formula & space group & system & method & remark & result \\
\hline
copper aluminum diselenide & P4$_2$/m & substitutional Cd on the Cu site (Cd$_\text{Cu}$), 1/8 substitution & DFT (LDA) & - & total spin magnetic moment of the cell 1 Bohr magnetons; largest atomic spin magnetic moment 0.546 Bohr magnetons \\
wolframite-type NiMoO4 & P2/c & Ir substituting for Ni, 1 in 4 & r2SCAN+rVV10 & not the ground state & total spin magnetic moment of the cell 5 Bohr magnetons; largest atomic spin magnetic moment 1.610 Bohr magnetons \\
4H-silicon carbide & - & substitutional Nb on the Si site (Nb$_\text{Si}$) (site 1 of 2), 1/16 substitution & TASK & - & total spin magnetic moment of the cell 1 Bohr magnetons; largest atomic spin magnetic moment 0.689 Bohr magnetons \\
copper metasilicate & Pmma & substitutional Li on the Si site (Li$_\text{Si}$), with 25% lithium & r2SCAN+D3(BJ) & not the ground state; doubtful: the moment doesn't fit the electron count, so bands are partly filled on this k-mesh & total spin magnetic moment of the cell 3.914 Bohr magnetons; largest atomic spin magnetic moment 0.546 Bohr magnetons \\
lithium niobate-type zinc metagermanate & - & substitutional Nb on the Ge site (Nb$_\text{Ge}$), 1/8 substitution & optPBE-vdW & - & total spin magnetic moment of the cell 0.921 Bohr magnetons; largest atomic spin magnetic moment 0.547 Bohr magnetons \\
CdZn5S4Te2 & P3m1 & Bi substituting for Te (site 1 of 2), 1 in 8 & r2SCAN+rVV10 & doubtful: the moment doesn't fit the electron count, so bands are partly filled on this k-mesh & total spin magnetic moment of the cell 0.556 Bohr magnetons; largest atomic spin magnetic moment 0.128 Bohr magnetons \\
Li2MnBr5 & Cm & Ti substituting for Mn, 1 in 4 & DFT-PBEsol & doubtful: the moment doesn't fit the electron count, so bands are partly filled on this k-mesh & total spin magnetic moment of the cell 4.333 Bohr magnetons; largest atomic spin magnetic moment 3.881 Bohr magnetons \\
Ag2ZnGeTe4 & I-4 & V substituting for Ge, 1 in 4 & AM05 & - & total spin magnetic moment of the cell 1 Bohr magnetons; largest atomic spin magnetic moment 1.469 Bohr magnetons \\
CoGaB$_2$O$_6$ & R$\bar{3}$ & substitutional Sn on the Ga site (Sn$_\text{Ga}$), 1/4 substitution & DFT-PBEsol & doubtful: the cells may be in different spin or electronic states, so their differences needn't come from the stated change & total spin magnetic moment of the cell 15 Bohr magnetons; largest atomic spin magnetic moment 2.900 Bohr magnetons \\
ScIn$_7$N$_8$ & C2/m & substitutional C on the N site (C$_\text{N}$) (site 1 of 4), 1/16 substitution & DFT-HSE06 & doubtful & total spin magnetic moment of the cell 0.999 Bohr magnetons \\
KBiO$_2$ & C2/c & substitutional Pb on the Bi site (Pb$_\text{Bi}$), 1/8 substitution & optB88-vdW & - & total spin magnetic moment of the cell 1 Bohr magnetons; largest atomic spin magnetic moment 0.189 Bohr magnetons \\
PtS$_4$F & P$\bar{1}$ & substitutional O on the F site (O$_\text{F}$), 1/4 substitution & EV93 & doubtful & total spin magnetic moment of the cell 0.331 Bohr magnetons; largest atomic spin magnetic moment 0.056 Bohr magnetons \\